Task: estimate the DFT (PBEsol) result for Cl diffusion along the Σ13 (320)[001] symmetric tilt grain boundary in fcc Cu (remark: the same calculation in r2SCAN missed its lab check).
Answer: migration barrier of the pair of substitutional Cl and a vacancy on Cu sites (along [001]) 1.18 eV and migration barrier of the pair of substitutional Cl and a vacancy on Cu sites (along [2-30]) 1.51 eV